Calculated properties

## Cu2Se3SnTeZn [Cm, #8]
DFT-r2SCAN results
density of states within about 0.2 eV of the Fermi level: 0.049 states/eV per atom

## CrO6Pb2W [Fm-3m, #225], -1.6% uniaxial deformation along [110]
DFT-r2SCAN results
density of states within about 0.2 eV of the Fermi level: 0.216 states/eV per atom
spin polarisation near the Fermi level: -99.92 %
largest spin moment on one atom: 2.574 μB
energy relative to the unstrained cell: 2.159 meV/atom
uniaxial stress, positive in tension: -3.360 GPa

## TaPd [P4/nmm], +2% uniaxial strain along [100], other dimensions held
DFT (LDA) results
density of states within about 0.2 eV of the Fermi level: 0.584 states/eV per atom
mean Fermi velocity: 4.345 10⁵ m/s
energy relative to the unstrained cell: 6.074 meV/atom
uniaxial stress, positive in tension: 5.831 GPa

## Sc4RuCu2Zn [R-3m]
r2SCAN+rVV10 results
density of states within about 0.2 eV of the Fermi level: 0.628 states/eV per atom

## Co3Ti [I4/mmm, #139]
TM results
density of states within about 0.2 eV of the Fermi level: 1.127 states/eV per atom
mean Fermi velocity: 2.286 10⁵ m/s
spin polarisation near the Fermi level: -68.99 %
largest spin moment on one atom: 1.289 μB

## Al4Ca2In3Li [P-4m2, #115]
DFT-PBEsol results
remark: doubtful
density of states within about 0.2 eV of the Fermi level: 0.231 states/eV per atom

## Co2NiCu3 [P3m1]
DFT-PBEsol results
density of states within about 0.2 eV of the Fermi level: 0.922 states/eV per atom
spin polarisation near the Fermi level: -62.42 %
largest spin moment on one atom: 1.623 μB
magnetocrystalline anisotropy (positive for an easy axis): 0.016 meV/atom
magnetocrystalline anisotropy per volume (positive for an easy axis): 0.230 MJ/m³
orbital moment of the most magnetic element: 0.065 μB

## CoNiSi [P4/nmm, #129]
vdW-DF-C09 results
density of states within about 0.2 eV of the Fermi level: 1.030 states/eV per atom
largest spin moment on one atom: 0.000 μB

## GaSc5Te4 [I4/m, #87], under 2 GPa
r2SCAN+rVV10 results
density of states within about 0.2 eV of the Fermi level: 0.466 states/eV per atom

## Nb2SnS6 [C2/m]
DFT-HSE06 results
density of states within about 0.2 eV of the Fermi level: 0.318 states/eV per atom

## CrP8V [C2, #5], in the TiCrP8 lattice
DFT-PBEsol results
density of states within about 0.2 eV of the Fermi level: 0.335 states/eV per atom
spin polarisation near the Fermi level: -7.53 %
largest spin moment on one atom: 0.186 μB

## MoW2Se3Te3 [P3m1], at 1 GPa
optB88-vdW results
density of states within about 0.2 eV of the Fermi level: 0.377 states/eV per atom